DFT results

Calculations on Br at the Se position (3-fold site) in a sheet of arsenic triselenide (substitution level 1/27) with PBEsol+D3 (remark: doubtful: it includes the strain energy of another functional's geometry) yield an energy of substitution of 0.60 eV.
Calculations on Cl at the B position in AlB2-type scandium diboride in P6/mmm (substitution level 1/16) with SevenNet-0 (machine-learned potential) yield an energy of substitution of 2.51 eV.
Calculations on Bi substituting for Sr in tetragonal SrTiO3 in I4/mcm (1 in 8) with TPSS (remark: doubtful: it includes the strain energy of another functional's geometry) yield an energy of substitution of 5.39 eV.
With r2SCAN+D3(BJ)-ATM, we obtain for Ir at the Ta position in orthorhombic lanthanum tantalate (substitution level 1/4) an energy of substitution of 8.81 eV.